First-principles data

compound & space group & system & theory & calculated smallest direct gap [eV] \\
\hline
tetragonal CdHgS2 & P-4m2, No. 115 & uniaxial [110] strain of -1% & PBE0@PBE & 1.846 \\